Computed values

tetragonal hafnium titanium antimonide (HfTiSb) (I4/mmm, no. 139), (001) facet
functional: DFT (r2SCAN)
specific surface energy: 1.44 J/m²

tetragonal CuAu2AsSe4 (I-4, no. 82)
functional: r2SCAN+rVV10
formation enthalpy: 0.01 eV atom⁻¹

tetragonal lanthanum palladium germanide (LaPd2Ge3) (I4/mmm, no. 139)
functional: revTPSS
mass density: 8.18 g cm⁻³
N(EF): 0.52 per eV per atom

orthorhombic perovskite PbZrO3 (Pbam, no. 55), scandium dopant on a zirconium site
functional: the study of a defect (r2SCAN, along one configuration coordinate)
Huang–Rhys parameter S of the defect center: 18.2
acceptor emission bandwidth at RT: 0.573 eV